rhombohedral S1 Sb2 Te2 in R-3m
functional: the single-layer tool (HSE06, on r2SCAN+rVV10's structure)
isolated monolayer bandgap (HSE06): 1.15 eV

orthorhombic SiAs2 in Pbam
functional: the single-layer tool (HSE06, on r2SCAN+D4's structure)
isolated monolayer bandgap (HSE06): 2.09 eV

rhombohedral As2 S2 Se1 in R-3m
functional: HSE06
isolated monolayer bandgap (HSE06): 1.45 eV

α-SnO in P4/nmm
functional: the single-layer tool (HSE06, on r2SCAN+rVV10's structure)
isolated monolayer bandgap (HSE06): 3.99 eV

trigonal Ge1 In1 Te3 in P-31m
functional: the single-layer tool (HSE06, on r2SCAN+rVV10's structure)
isolated monolayer bandgap (HSE06): 1.62 eV

monoclinic S1 Te1 Zr1 in P2_1/m, orbitals: S Te Zr
functional: the single-layer tool (HSE06, on r2SCAN+rVV10's structure)
isolated monolayer bandgap (HSE06): 0.40 eV

3R-GaSe
functional: HSE06
isolated monolayer bandgap (HSE06): 2.93 eV

BiSbTe3 in R3m
functional: the single-layer tool (HSE06, on r2SCAN+rVV10's structure)
isolated monolayer bandgap (HSE06): 1.19 eV

monoclinic As1 Sb3 Te6 in Cm
functional: the single-layer tool (HSE06, on r2SCAN+D4's structure)
isolated monolayer bandgap (HSE06): 0.87 eV

orthorhombic As1 Sb1 Se3 in Pnma
functional: the single-layer tool (HSE06, on r2SCAN+D4's structure)
isolated monolayer bandgap (HSE06): 1.32 eV

alpha-SnSe in Pnma
functional: the single-layer tool (HSE06, on r2SCAN+rVV10's structure)
isolated monolayer bandgap (HSE06): 1.63 eV

monoclinic GaTe in C2/m
functional: HSE06
isolated monolayer bandgap (HSE06): 2.16 eV